DFT results

formula	case	theory	remark	surface-normal component of the infrared intensity per cell [km/mol]
hydrogen-covered 2×1 silicon (001) surface	band of the rock of SiH2 bonded to two Si (mixed with the rock of GeH2 bonded to two Si; one mode per cell) at the reacting site before the step H* + H* → H2(g) (with one atom from each of two neighbouring top atoms that aren't dimerised (SiH-H and GeH-H); each site atom also has an outer H), A_cell = 2.4 nm²	rev-vdW-DF2	not checked against measurements; less sure, as it couples to atoms that were held	0.1
amorphous SiO2 with 4.1 OH/nm²	band of the symmetric C-H stretch of CH3 bonded to Si (2 modes per cell) at the reacting site after the step O-H* + O-SiMe2(NMe2)* → (O)2SiMe2* + HNMe2 (earlier: SiMe2(NMe2)2 binds at O-H and loses NMe2 as HNMe2), A_cell = 1.5 nm²	r2SCAN+rVV10	not checked against measurements; one small patch, and a learned potential made the glass; the product may have lower forms	0.5